First-principles data

We ran r²SCAN on an O vacancy with extra H near the As-terminated GaAs(001)/Al2O3 interface (1.8 Å inside the amorphous Al2O3 layer from interface 1, the top As-terminated (001) GaAs face) (remark: one site in one model; one charge is only metastable; its depth differs with its charge; the same calculation in HSE06 missed its lab check) and found that its defect transition level (0/-1) above EV of GaAs is -0.54 eV.